PBEsol gives a neutral Na vacancy defect in NaCrSe$_{2}$ (space group R-3m) (relative to the pure elements, supercell of 28 atoms) a defect formation enthalpy ΔH$_{f}$ of 1.94 eV.
r2SCAN gives a neutral H interstitial in Sn$_{3}$SSe$_{5}$ (space group P31m) (relative to the pure elements, supercell of 27 atoms) (remark: doubtful: it includes the strain energy of another functional's geometry) a defect formation enthalpy ΔH$_{f}$ of 0.63 eV.
RPBE gives a neutral Ti vacancy defect in WTiCAl (space group R3m) (relative to the pure elements, supercell of 28 atoms) (remark: doubtful: it includes the strain energy of another functional's geometry) a defect formation enthalpy ΔH$_{f}$ of 2.76 eV.
rVV10 predicts that a neutral Mo-on-W antisite (site 1 of 2) in ordered W$_{0.5}$Mo$_{0.5}$SeTe (space group P3m1) (relative to the pure elements, supercell of 36 atoms) has a defect formation enthalpy ΔH$_{f}$ of -0.54 eV.
r2SCAN predicts that a neutral Si vacancy defect (next to 2 Ge and 2 Si) in ordered Si$_{0.5}$Ge$_{0.5}$ (space group I-4m2) (supercell of 30 atoms, under silicon-rich conditions) has a defect formation enthalpy ΔH$_{f}$ of 3.55 eV.
PBE gives a neutral W vacancy defect (site 2 of 2) in ordered W$_{0.75}$Mo$_{0.25}$Si$_{2}$ (space group Pmmm) (relative to the pure elements, supercell of 24 atoms) a defect formation enthalpy ΔH$_{f}$ of 3.15 eV.
PBE predicts that a neutral O interstitial in HfN (space group I4/mmm) (under +0.75% of biaxial strain in the (001) plane, 32-atom cell, N-rich) (remark: doubtful) has a defect formation enthalpy ΔH$_{f}$ of -0.43 eV.
PBE predicts that the neutral P self-interstitial in TaWMo$_{2}$P$_{4}$ (space group Cm) (relative to the pure elements, supercell of 24 atoms) has a defect formation enthalpy ΔH$_{f}$ of 4.58 eV.
LDA predicts that a neutral N vacancy (next to 3 Al and 1 Ga) in InGaAl2N4 (space group Pm) (32-atom cell, from the pure elements) (remark: doubtful: it includes the strain energy of another functional's geometry) has a defect formation enthalpy ΔH$_{f}$ of 5.69 eV.
PBEsol gives a neutral Al vacancy defect (4-fold site) in CaAl$_{2}$CGe (space group P3m1) (relative to the pure elements, supercell of 30 atoms) (remark: doubtful: it includes the strain energy of another functional's geometry) a defect formation enthalpy ΔH$_{f}$ of 0.80 eV.
PBE+rVV10L gives a neutral Se vacancy (site 4 of 4) in MoSSe (space group P3m1) (36-atom cell, from the pure elements) (remark: doubtful: it includes the strain energy of another functional's geometry) a defect formation enthalpy ΔH$_{f}$ of 2.45 eV.
PBEsol predicts that the neutral Mn self-interstitial in ilmenite-type MgMnO$_{3}$ (relative to the pure elements, supercell of 40 atoms) (remark: doubtful) has a defect formation enthalpy ΔH$_{f}$ of 1.29 eV.
LDA predicts that a neutral Se vacancy defect in a sheet of HfSSe (relative to the pure elements, supercell of 36 atoms) has a defect formation enthalpy ΔH$_{f}$ of 2.84 eV.
PBE predicts that a neutral O vacancy defect (next to 1 Hf and 2 Ti) in HfTi$_{2}$GeO$_{8}$ (space group P2/m) (relative to the pure elements, supercell of 24 atoms) has a defect formation enthalpy ΔH$_{f}$ of 5.29 eV.
r2SCAN predicts that a neutral Ti vacancy defect in MgTi$_{2}$O$_{4}$ (space group I4$_{1}$/amd) (relative to the pure elements, supercell of 28 atoms) has a defect formation enthalpy ΔH$_{f}$ of 1.57 eV.
r2SCAN predicts that a neutral C interstitial in omega-Zr (relative to the pure elements, supercell of 36 atoms) (remark: doubtful: it includes the strain energy of another functional's geometry) has a defect formation enthalpy ΔH$_{f}$ of -1.85 eV.
SevenNet-l3i5 (machine-learned potential) gives the neutral vacancy in Pt (space group I4/mmm) (-1% biaxial (001) strain, 27-atom supercell, elemental reference states) a defect formation enthalpy ΔH$_{f}$ of 0.65 eV. Experimentally, Pt (fcc, Fm-3m) has a vacancy formation energy of 1.35 eV.
PET-OMat-S (machine-learned potential) gives the neutral S self-interstitial in ordered SrSe$_{0.75}$S$_{0.25}$ (space group Pm-3m) (relative to the pure elements, supercell of 32 atoms) a defect formation enthalpy ΔH$_{f}$ of 0.90 eV.
r2SCAN gives a neutral Ru vacancy in NbRu2Al (space group P4/mmm) (32-atom cell, from the pure elements) (remark: doubtful: it includes the strain energy of another functional's geometry) a defect formation enthalpy ΔH$_{f}$ of 2.17 eV.
r2SCAN gives a neutral Hf vacancy defect (site 2 of 2) in ordered Hf$_{0.75}$Zr$_{0.25}$O$_{2}$ (space group I-42m) (relative to the pure elements, supercell of 48 atoms) a defect formation enthalpy ΔH$_{f}$ of 17.07 eV.
r2SCAN gives a neutral Ni vacancy defect in Co$_{3}$NiFe$_{4}$ (space group Im-3m) (relative to the pure elements, supercell of 32 atoms) (remark: doubtful: it includes the strain energy of another functional's geometry) a defect formation enthalpy ΔH$_{f}$ of 1.23 eV.
LDA gives a neutral H interstitial in NiBrI (space group R3m) (relative to the pure elements, supercell of 24 atoms) (remark: doubtful: it includes the strain energy of another functional's geometry) a defect formation enthalpy ΔH$_{f}$ of -0.03 eV.
PBE predicts that a neutral Ir vacancy defect in LaIrSi$_{3}$ (space group I4mm) (relative to the pure elements, supercell of 25 atoms) has a defect formation enthalpy ΔH$_{f}$ of 3.64 eV.
PBEsol gives a neutral Mn vacancy defect in MnS (space group R-3m) (supercell of 28 atoms, under manganese-rich conditions) a defect formation enthalpy ΔH$_{f}$ of 0.62 eV.